Simulation summary

- Mg3CdN2I2 in Cmm2, No. 35, under uniaxial strain of +2.4% in the [010] direction, other dimensions fixed: DFT-PBEsol computed direct gap Eg,dir 0.951 eV